At the HSE06 (relaxed in HSE06) level, V_O in a-In-Nb-O (In:Nb = 5:1) (remark: a learned potential made the glass; not checked against measurements; the RPA puts such levels lower in energy; single trapped electrons weren't searched, and may be lower in hybrids; at some sites another trap is over 1 eV lower) shows a σ_sites of the +2/0 transition level, both charges at a single site of 0.29 eV.
At the DD-PBE0 level, interstitial H in amorphous In-Sn-Zn oxide (In:Sn:Zn = 1:1:1) (remark: a learned potential made the glass; not checked against measurements; some of its traps are shallow in r2SCAN, and may ionise in a larger cell) shows a site-to-site standard deviation of the +1/-1 thermodynamic transition level of 0.25 eV and a standard deviation of the (+1/-1) charge transition level over sites, after any downhill hop in each charge state of 0.27 eV.